{"formula": "NbWS2Se2", "sg": "C2/m", "case": "sheet, 1 layer", "xc": "rVV10", "density of states within about 0.2 eV of the Fermi level [states/eV per atom]": 0.560}
{"formula": "MoPt4 intermetallic", "sg": "I4/mmm", "case": "Ag_{Pt} defect (next to 12 Pt), with 2.78% silver", "xc": "optPBE-vdW", "density of states within about 0.4 eV of the Fermi level [states/eV per atom]": 0.982}
{"formula": "ScPd5Te (scandium palladium telluride)", "sg": "P4/mmm", "case": "Se_{Te} defect, 1 out of 4", "xc": "MS-PBEl", "density of states within about 0.4 eV of the Fermi level [states/eV per atom]": 0.372}
{"formula": "LiSbS(100) surface", "sg": "P21/m", "case": "8.8 Å slab", "xc": "LDA", "remark": "doubtful: it includes the strain energy of another functional's geometry", "surface energy [J/m²]": 0.4}
{"formula": "PtPS", "sg": "P213", "case": "Se_{S} defect, 1 out of 16", "xc": "HSE", "remark": "doubtful: it includes the strain energy of another functional's geometry", "substitution energy [eV]": 0.2}
{"formula": "Rb2ReBr6 (rubidium rhenium bromide)", "sg": "Fm-3m", "case": "(111) face, 12.1 Å slab", "xc": "GGA-PBEsol", "remark": "not the ground state", "magnetic moment [μB per atom]": 0.3}
{"formula": "GdFeO3-type YTiO3", "case": "Cl_{O} defect (5-fold site), 1 out of 24", "xc": "r²SCAN", "net spin moment of the cell [μB]": 9, "largest spin moment on one atom [μB]": 0.855}
{"formula": "LaAgCuGe2 (lanthanum silver copper germanide)", "sg": "I-4m2", "case": "neutral V_{La} defect, 25-atom supercell, referenced to the pure elements", "xc": "GGA-PBEsol", "formation energy [eV]": 4.6}